I adatom on Hf/N-terminated HfN(100) by detailed balance with unit sticking on optB88-vdW//rev-vdW-DF2 (remark: the same calculation in rev-vdW-DF2 missed its lab check on binding energies; the program warned about an electronic state) -> log10 of the desorption rate constant in s⁻¹ (200 °C) -26.3, log10 of the desorption rate constant in s⁻¹ (300 °C) -19.3, log10 of the desorption rate constant in s⁻¹ (400 °C) -14.4
α-cristobalite SiO2(101) slab with 4.9 single Si–OH groups per square nanometer of surface, reaction O-InMe2* + O → O-InMe(CH2)* + OH (hydrogen abstraction by a radical; following O-H* + InMe3 → O-InMe2* + CH4; the grafted In is bonded to one O and one OH of the surface), lateral cell size 1.63 nm² by RPBE//r2SCAN+rVV10 (remark: not checked against measurements) -> reaction energy (from the separated reactants to the separated products) -0.15 eV, reaction energy (from the separated reactants to the adsorbed products, before desorption) -0.31 eV, desorption energy of the gaseous product 0.17 eV
amorphous Ga2O3, Ga atom (bonded to 5 O at 1.86 to 2.24 Å), defect-free, quenched sample 4 by HSE06 on r2SCAN geometries (remark: such values missed their lab check; a learned potential made the glass) -> quadrupole coupling C_Q of ⁷¹Ga -18.1 MHz
AbA/BcB/CaC/AcA-stacked 4-layer WS2, site order: bottom to top, uppercase = anion by optB86b-vdW (remark: not checked against measurements) -> calculated band gap 1.14 eV
In2O3 in the amorphous phase, O atom (bonded to 3 In; 3.16 Å from the defect) at an O vacancy (charge 0; the missing O was bonded to 3 In; nearest metals In at 1.8 Å, In at 1.8 Å, In at 2.5 Å, In at 3.4 Å and In at 3.7 Å) by HSE06 on r2SCAN geometries (remark: such values missed their lab check; a learned potential made the glass) -> quadrupole coupling C_Q of ¹⁷O 6.06 MHz
underdense amorphous InGaZnO4 of density 4.75 g/cm³, Ga atom (neighbours O at 1.77, 1.82, 1.85 and 1.88 Å; nearest metal In at 3.03 Å), defect-free quenched configuration #7 by r2SCAN ΔSCF (remark: not checked against measurements; a learned potential made the glass) -> core-level Ga 2p binding-energy shift (relative to its element's mean in the defect-free film) -0.65 eV
SiH3Br* → SiH2Br* + H* on the Si-terminated tetragonal WSi2(112) surface by harmonic transition-state theory on optB88-vdW//rev-vdW-DF2 (remark: the same calculation in rev-vdW-DF2 missed its lab check on barriers) -> log10 of the forward rate constant in s⁻¹ (200 °C) 5.9, log10 of the forward rate constant in s⁻¹ (300 °C) 6.9, log10 of the forward rate constant in s⁻¹ (400 °C) 7.5, log10 of the backward rate constant in s⁻¹ (300 °C, per site at unit coverages) -2.7, log10 of the reaction probability per collision from the gas (300 °C) -4.8
SiCl3N(C(CH3)(NCH(CH3)2))(CH(CH3)2)(ads) on NiSi(111) with Ni/Si surface termination by optB88-vdW//rev-vdW-DF2 (remark: the same calculation in rev-vdW-DF2 missed its lab check on binding energies; a lower, chelated state may have been missed) -> harmonic free energy of adsorption at 10 Pa (200 °C) 0.32 eV, harmonic free energy of adsorption at 10 Pa (300 °C) 0.65 eV, harmonic free energy of adsorption at 10 Pa (400 °C) 0.97 eV
gas-phase reaction GaH2(OMe) → GaH3 + HCHO by transition-state theory on PBE0-D3(BJ) (remark: not checked against measurements; the saddle lies below the separated products) -> log10 of the high-pressure rate constant in s⁻¹ (200 °C) -2.9, log10 of the high-pressure rate constant in s⁻¹ (300 °C) -0.1, log10 of the high-pressure rate constant in s⁻¹ (400 °C) 1.9
interstitial O in amorphous In-Ga oxide (In:Ga = 3:1), at a site where it rests at charge 0 as a peroxide ion, with O bonded to In at 2.20 Å, In at 2.24 Å, and O bonded to Ga at 1.89 Å, In at 2.14 Å by HSE06 hybrid DFT (remark: a learned potential made the glass; not checked against measurements, and a related check on crystals missed; a single hole may be bound too weakly; one site in one model) -> transition level below conduction band (0/-1) 0.30 eV, transition level below conduction band (-1/-2) 0.81 eV, transition level above valence band (0/-1) 1.96 eV, transition level above valence band (-1/-2) 1.45 eV
gaseous BeS, name: beryllium monosulfide by r2SCAN-D4//ωB97X-D3(BJ) (remark: not checked against measurements) -> vertical ionization energy 9.19 eV, adiabatic ionization energy 9.04 eV, vertical electron affinity 2.38 eV, adiabatic electron affinity 2.47 eV, anion vertical detachment energy 2.51 eV
bare Ru(0001) surface, reaction Ru(tmm)(CO)3 → Ru(tmm)(CO)2* + CO* (Ru(tmm)(CO)3 = tricarbonyl(trimethylenemethane)ruthenium) at a full inhibitor layer of butylphosphonic acid (bound by BuPO3H2 → PC4H10O3* + ½ H2; 5.7 per nm²), less one molecule per cell,, 1.57 nm² periodic slab, gas held at 10 Pa by transition-state theory on rev-vdW-DF2//r2SCAN+rVV10 (remark: not checked against measurements; from a constrained structure, not a true saddle; the inhibitors move aside, over an unknown barrier; the reference layer relaxed to a lower form; with estimated vibrations) -> log10 of the rate constant of the reaction from the adsorbed state in s⁻¹ (250 °C) -22.0
H loss from cyclo[CH2CH2CH2CHCH]* to the surface, giving cyclo[CH2CH2CHCHCH]* + H*, on Ni(111) by RPBE//rev-vdW-DF2 -> energy of the transition state relative to the gas-phase reactant 0.73 eV
Ge(111) with one chemisorbed chlorine atom on every atop site, recoil ejection of Cl from the surface, one trajectory with 3.943 eV imparted along the outward normal to the topmost atom, Cl, held to the surface by 1 Cl-Ge bond, 1.25 nm² surface cell at 0 K by r2SCAN molecular dynamics -> magnetic moment within the Cl's atomic spheres (at 13.38 fs) 0.00 μB, magnetic moment within the Cl's atomic spheres (at 25.88 fs) 0.00 μB, magnetic moment within the Cl's atomic spheres (at 45.57 fs) 0.00 μB, magnetic moment within the Cl's atomic spheres (at 71.47 fs) 0.46 μB, magnetic moment within the Cl's atomic spheres (at 102.73 fs) 0.51 μB
zinc-blende Si0.5Ge0.5, silicon vacancy (VSi), an ordered alloy, charge -2, spin 1, about C3v symmetry, nucleus: Ge with 4 Si at 2.40 to 2.41 Å, 4.1 Å from the atom with the most spin, mean of 3 alike by PBEsol on HSE06 geometries (remark: the ground state is unsure; the isotropic part lacks core polarization) -> isotropic ⁷³Ge hyperfine coupling a -3.72 MHz, axial ⁷³Ge hyperfine coupling b (A∥ = a + 2b) -0.65 MHz
Pb (223) (Fm-3m, no. 225), stepped surface with (111) terraces, unreconstructed by DFT (PBEsol) (remark: not checked against measurements) -> surface energy 0.42 J/m2; vs experiment: Pb (fcc, Fm-3m): mean surface energy 0.56 J/m²
TiO2 (structure type: anatase), (001)-oriented film under 0% biaxial strain, space group I41/amd by r2SCAN+rVV10 (remark: not checked against measurements) -> mean bond length of Ti 1.945 Å, shortest bond of Ti 1.929 Å, effective coordination number of Ti 6, largest displacement of Ti from its ideal site 0.00 Å, largest displacement of O from its ideal site 0.00 Å
Cl-Si(100) surface (2×1, 1 Cl on each dimer atom), etch step (*Si)2(*SiCl)Si• + CHF3(g) → (*Si)2(*SiCl)SiF + CHF2(g) (the dangling bond taking F from CHF3), 1.18 nm² slab model by r2SCAN+rVV10 (remark: its k-points omit Γ, so the gap may be too wide) -> highest occupied level of the slab (before the step, relative to vacuum) -6.07 eV, lowest unoccupied level of the slab (before the step, relative to vacuum) -4.94 eV, highest occupied level of the slab (after the step, with any gaseous product gone, relative to vacuum) -6.27 eV
h-HfRuP, r2SCAN-optimized geometry by r2SCAN+SOC + Boltzmann transport with a constant relaxation time (remark: the same calculation in r2SCAN missed its lab check on Hall coefficients for a constant mean free path; a component's sign depends on the scattering that is assumed; so anisotropic that a polycrystal's value can lie far from the mean) -> ordinary weak-field Hall coefficient at 295 K (negative if electron-like) (field along a) -0.872 ×10⁻¹⁰ m³/C, ordinary weak-field Hall coefficient at 295 K (negative if electron-like) (field along c) 17.6 ×10⁻¹⁰ m³/C, ordinary weak-field Hall coefficient at 295 K (negative if electron-like) (averaged over directions) 5.30 ×10⁻¹⁰ m³/C
rutile-structured TiO2 with 1 aluminum substituted for titanium and 1 interstitially incorporated hydrogen per 8 formula units, lowest-energy config. found, (110) film strained to match RuO2, s.g. P1, ideal rutile axes a ≤ b by DFT (PBEsol) (remark: not checked against measurements; the cell is polar, so this may be a frozen ferroelectric's response; undoped rutile TiO2 comes out much too soft; includes local shifts around the defects) -> ionic polarization from formal charges 25.7 μC/cm²
bare TiN(100), reaction Mo(MeCp)(CO)2(NO) → O* + C8H7MoNO2* (Mo(MeCp)(CO)2(NO) = dicarbonyl(methylcyclopentadienyl)(nitrosyl)molybdenum) at a full inhibitor layer of acetic acid (bound by AcOH → C2H3O2* + ½ H2; 5.6 per nm²), less one molecule per cell,, 1.78 nm² cell by r2SCAN+rVV10 -> Bader charge of the reacting N atom at the transition state -0.72 e, Bader charge of the reacting O atom at the transition state -0.79 e
aqueous ligand substitution [PtCl(OH)3(H2O)2] + H⁺ + Cl⁻ → [PtCl2(OH)2(H2O)2] + H2O by PBE0-D3(BJ)/SMD//B3LYP-D4 with no outer waters and a literature proton hydration energy (remark: not checked against measurements, and ωB97M-V/SMD's mean absolute error on binding constants is 8.1 log units) -> log10 of the equilibrium constant at 25 °C 14.5
CuAl (C2/m), Ti on Al's site, the 4i Al site whose nearest neighbor is Cu at 2.43 Å, cell with β = 125° by DFT (PBEsol) (remark: not checked against measurements) -> formation energy relative to that of Ti's most stable site (extreme Cu-rich limit, where a native defect costs no energy) 0.00 eV, formation energy relative to that of Ti's most stable site (extreme Al-rich limit, where a native defect costs no energy) 0.56 eV, formation energy relative to that of Ti's most stable site (chemical potentials midway between their two extremes) 0.10 eV
gas-phase oxidative addition Ir(acac)(cod) + H2O → IrH(acac)(cod)(OH), acac: acetylacetonate, cod: 1,5-cyclooctadiene by ωB97X-D3(BJ) -> Hirshfeld charge on the Ir in the product 0.34 e
elementary step CO* → C* + O* on CoSi2(110) (Co/Si-terminated) by harmonic transition-state theory on optB88-vdW//rev-vdW-DF2 (remark: the same calculation in rev-vdW-DF2 missed its lab check on barriers; a much lower path may exist) -> log10 of the forward rate constant in s⁻¹ (200 °C) -9.5, log10 of the forward rate constant in s⁻¹ (300 °C) -5.8, log10 of the forward rate constant in s⁻¹ (400 °C) -3.2, log10 of the backward rate constant in s⁻¹ (300 °C, per site at unit coverages) -6.0, log10 of the reaction probability per collision from the gas (300 °C) -7.1
the 180° domain wall on (10-10) in wurtzite Zn0.583Mg0.417O, the zigzag inversion boundary IDB*, one random arrangement of 216 sites by HSE06 on r2SCAN+rVV10 geometries (remark: not checked against measurements) -> wall energy 127 mJ/m², mean barrier for the wall to move one step, held flat 205 mJ/m²
vacancy-compensated In-doped Pca2₁ HfO2, In on 6.25% of cation sites and vacancies on 1.56% of O sites, (111) film, 0% biaxial strain, one Hf30In2O63 SQS by r2SCAN meta-GGA (remark: not checked against measurements) -> lattice constant a 5.255 Å, lattice constant b 5.040 Å, lattice constant c 5.074 Å
gaseous bis(1-dimethylamino-2-propoxo)nickel (Ni(dmap)2), Ni atom (bonded to 2 O and 2 N), free molecule by HSE06 ΔSCF on r2SCAN+rVV10 geometries (remark: its lab check passed, but lacked some of these elements; its calibration, in a metal, may not carry over; functionals disagree widely; less sure for a transition metal in a compound) -> core-level Ni 2p3/2 binding energy (from the vacuum level, calibrated to one measured line) 860.19 eV
step in which adsorbed CHCO and adsorbed O react to give adsorbed CCO and adsorbed OH on Cu(111) by rev-vdW-DF2 (remark: not checked against measurements) -> reaction energy (each species adsorbed separately) -0.58 eV
amorphous indium gallium zinc oxide with an atomic ratio of In:Ga:Zn = 3:2:1, O atom (of those within 4 Å) whose 1s level changes most at an O vacancy (charge +2) by LAK ΔSCF on r2SCAN geometries (remark: not checked against measurements; a learned potential made the glass; some sites include a lasting rearrangement of the glass) -> scatter (1σ) of the core-level O 1s binding-energy shift (over 8 sites) 0.51 eV
Al2O3 on the cation-terminated (001) face of In0.5Ga0.5As, O atom (bonded to 3 Al at 1.78 to 1.91 Å; 2.8 Å from the defect's centre; 4.1 Å into the amorphous Al2O3 from the interface) at an O vacancy (charge +2; 5.8 Å into the amorphous Al2O3 from the interface) in a stack by PBEsol ΔSCF on HSE06 geometries (remark: atoms' shifts narrowly missed their lab check; one small model of the interface; the alloy is an ordered stand-in; atoms move off their sites) -> core-level O 1s binding-energy shift (relative to the mean line inside the amorphous Al2O3 without the defect) -0.09 eV, initial-state part of the O 1s shift (relative to the mean line inside the amorphous Al2O3 without the defect) 0.21 eV, final-state (screening) part of the O 1s shift (relative to the mean line inside the amorphous Al2O3 without the defect) -0.30 eV
elementary step CH2NH2* + * → CHNH2* + H* on C54-TiSi2(111) with Si termination by optB88-vdW//rev-vdW-DF2 (remark: not checked against measurements) -> reaction energy (each species adsorbed separately) 0.30 eV